First-principles data

formula	space group	case	theory	remark	result
Si₇C	P4̄3m	C 1s core-level photoemission, reference: graphite, in space group 194	r2SCAN	-	binding energy from the Fermi level 283.78 eV; binding energy shift -0.62 eV; initial state part of the shift 0.48 eV; screening part of the shift -1.10 eV
molybdenum mononitride (MoN)	P6₃/mmc	N 1s core-level photoemission, reference: TiN, in space group 225	r2SCAN	-	binding energy from the Fermi level 398.14 eV; binding energy shift 0.97 eV; initial state part of the shift 1.12 eV; screening part of the shift -0.15 eV
ordered TiGe₀.₅Si₀.₅	P2₁/m	Ge 3d5/2 core-level photoemission	HSE06	-	binding energy from the Fermi level 28.82 eV
TaTiN₂	P4/mmm	Ta 4f core-level photoemission, reference: tantalum, in space group 229	r2SCAN	-	binding energy from the Fermi level 23.93 eV; binding energy shift 2.33 eV; initial state part of the shift 2.41 eV; screening part of the shift -0.08 eV
Zr₅Ge₃	P6₃/mcm	Zr 3d core-level photoemission, reference: zirconium, in space group 194	r2SCAN	-	binding energy from the Fermi level 178.90 eV; binding energy shift 0.10 eV; initial state part of the shift 0.05 eV; screening part of the shift 0.04 eV
IrTi	P4/mmm	Ir 4f core-level photoemission, reference: iridium, in space group 225	r2SCAN	-	binding energy from the Fermi level 60.51 eV; binding energy shift -0.29 eV; initial state part of the shift -0.43 eV; screening part of the shift 0.15 eV
orthorhombic dichromium boride	-	Cr 2p core-level photoemission, reference: chromium, in space group 229	r2SCAN	-	binding energy from the Fermi level 573.90 eV; binding energy shift -0.36 eV; initial state part of the shift -0.25 eV; screening part of the shift -0.10 eV
In₂Ca₆O	Fm3̄m	In 3d5/2 core-level photoemission	HSE06	-	binding energy from the Fermi level 440.30 eV
RhRu₅Y₆	Cmmm	Rh 3d5/2 core-level photoemission	HSE06	-	binding energy from the Fermi level 304.71 eV
MoSr₂O₄	Immm	O 1s core-level photoemission	r2SCAN+U	The crystal has few states at the Fermi level, so the lifted electron may raise that level in the supercell, and the energy with it. In r2SCAN such crystals' lines lay up to 0.8 eV above those with the electron taken out	binding energy from the Fermi level 529.24 eV
Ti₃SiN₄	Pm3̄m	Si 2p core-level photoemission, reference: silicon, in space group 227	r2SCAN	-	binding energy from the Fermi level 101.06 eV; binding energy shift 2.27 eV; initial state part of the shift 3.08 eV; screening part of the shift -0.81 eV
PdNi₇Si₈	P1̄	Ni 2p core-level photoemission, reference: NiAl, in space group 221	r2SCAN	-	binding energy from the Fermi level 853.56 eV; binding energy shift 0.76 eV; initial state part of the shift 0.73 eV; screening part of the shift 0.03 eV
Rh₂GdSi₂	I4/mmm	Rh 3d core-level photoemission, reference: rhodium, in space group 225	r2SCAN	-	binding energy from the Fermi level 307.67 eV; binding energy shift 0.47 eV; initial state part of the shift 0.06 eV; screening part of the shift 0.40 eV
Bi₅In₄Ba₅	P4nc	Ba 3d core-level photoemission, reference: barium, in space group 229	r2SCAN	-	binding energy from the Fermi level 779.85 eV; binding energy shift -0.65 eV; initial state part of the shift -1.11 eV; screening part of the shift 0.46 eV
MoTiN₂	P4/mmm	Ti 2p core-level photoemission, reference: titanium, in space group 194	r2SCAN	-	binding energy from the Fermi level 454.81 eV; binding energy shift 1.01 eV; initial state part of the shift 1.26 eV; screening part of the shift -0.25 eV
V₃TiN₄	Pm3̄m	N 1s core-level photoemission, reference: TiN, in space group 225	r2SCAN	-	binding energy from the Fermi level 396.87 eV; binding energy shift -0.30 eV; initial state part of the shift -0.20 eV; screening part of the shift -0.10 eV
V₄Zr₉S	Cmcm	S 2p core-level photoemission, reference: 2H-TaS2, in space group 194	r2SCAN	-	binding energy from the Fermi level 163.05 eV; binding energy shift 2.24 eV; initial state part of the shift 2.08 eV; screening part of the shift 0.17 eV
1T-platinum diselenide	P3̄m1	Pt 4f core-level photoemission, reference: platinum, in space group 225	r2SCAN	-	binding energy from the Fermi level 72.90 eV; binding energy shift 1.83 eV; initial state part of the shift 1.27 eV; screening part of the shift 0.56 eV
A15 niobium-germanium	-	Ge 3d core-level photoemission, reference: germanium, in space group 227	r2SCAN	-	binding energy from the Fermi level 28.48 eV; binding energy shift -0.88 eV; initial state part of the shift -0.62 eV; screening part of the shift -0.26 eV
hexagonal InNi₂	P6₃/mmc	Ni 2p core-level photoemission, reference: NiAl, in space group 221	r2SCAN	-	binding energy from the Fermi level 851.87 eV; binding energy shift -0.93 eV; initial state part of the shift -0.75 eV; screening part of the shift -0.18 eV
CoNi3Si8	Pm-3m	Ni 2p3/2 core level	HSE06	-	binding energy from the Fermi level 852.58 eV
Bi₂FeLa₄	I4/mmm	Fe 2p core-level photoemission, reference: LaFePO, in space group 129	r2SCAN	-	binding energy from the Fermi level 706.60 eV; binding energy shift -0.20 eV; initial state part of the shift -0.37 eV; screening part of the shift 0.18 eV
RhCr₃	Pm3̄n	Rh 3d core-level photoemission, reference: rhodium, in space group 225	r2SCAN	-	binding energy from the Fermi level 307.04 eV; binding energy shift -0.16 eV; initial state part of the shift -0.38 eV; screening part of the shift 0.22 eV
gamma titanium aluminide	-	Ti 2p core-level photoemission, reference: titanium, in space group 194	r2SCAN	-	binding energy from the Fermi level 453.27 eV; binding energy shift -0.53 eV; initial state part of the shift -0.36 eV; screening part of the shift -0.17 eV
Ni₂CaSi₂	I4/mmm	Ca 2p core-level photoemission, reference: calcium, in space group 225	r2SCAN	-	binding energy from the Fermi level 344.70 eV; binding energy shift -1.50 eV; initial state part of the shift -2.12 eV; screening part of the shift 0.62 eV
η-Sn₄Au	Ccce	Au 4f7/2 core-level photoemission	HSE06	-	binding energy from the Fermi level 84.07 eV
CsCl-type ruthenium aluminide	-	Ru 3d core-level photoemission, reference: ruthenium, in space group 194	r2SCAN	-	binding energy from the Fermi level 278.81 eV; binding energy shift -1.19 eV; initial state part of the shift -1.36 eV; screening part of the shift 0.16 eV
γ-SnCu₃	Fm3̄m	Sn 3d core-level photoemission, reference: white tin, in space group 141	r2SCAN	-	binding energy from the Fermi level 485.27 eV; binding energy shift 0.37 eV; initial state part of the shift 0.26 eV; screening part of the shift 0.11 eV
ordered TiGe₀.₅Si₁.₅	C222₁	Ge 3d core-level photoemission, reference: germanium, in space group 227	r2SCAN	-	binding energy from the Fermi level 28.63 eV; binding energy shift -0.73 eV; initial state part of the shift -0.40 eV; screening part of the shift -0.32 eV
LaAu4Si2	Cmmm	Si 2p core level, reference: silicon, in space group 227	r2SCAN	-	binding energy from the Fermi level 99.42 eV; binding energy shift 0.63 eV; initial state part of the shift 1.11 eV; screening part of the shift -0.48 eV
Ba2Nb5O9	P4/mmm	O 1s core level, reference: IrO2, in space group 136	r2SCAN	-	binding energy from the Fermi level 530.87 eV; binding energy shift 0.87 eV; initial state part of the shift 0.21 eV; screening part of the shift 0.67 eV
Ti₃Ge	I4̄	Ti 2p core-level photoemission, reference: titanium, in space group 194	r2SCAN	-	binding energy from the Fermi level 453.45 eV; binding energy shift -0.35 eV; initial state part of the shift -0.21 eV; screening part of the shift -0.14 eV